Formula & Space group & Theory & Calculated fundamental gap including spin–orbit effects [eV] & Mass density [g/cm³] & Decomposition energy ΔEd (compound minus competing phases) [meV per atom] \\
\hline
Ba12Sr4Ti15GeO48 & Cm, No. 8 & r2SCANh & 3.55 & 5.88 & 14 \\
PbCd16Be7O24 & Pm, No. 6 & r2SCANh & 1.06 & 6.72 & 131 \\
LiCu7Ga8O16 & C2/m & r2SCANh & 2.29 & 6.07 & 27 \\
Ba16Cu32O31S & Imm2 & HSE06 hybrid DFT & 2.56 & 5.82 & 28 \\